Calculations on an adlayer of chd on Ir(100) (1.19 nm² cell, chd: 1,3-cyclohexadiene) with RPBE//rev-vdW-DF2 (remark: not checked against measurements) yield an integral adsorption energy per adsorbate at 0.8 nm⁻² (negative if bound) of -1.37 eV, an integral adsorption energy per adsorbate at 1.7 nm⁻² (negative if bound) of -1.33 eV, an integral adsorption energy per adsorbate at 2.5 nm⁻² (negative if bound) of -0.79 eV and an integral adsorption energy per adsorbate at 3.4 nm⁻² (negative if bound) of -0.51 eV.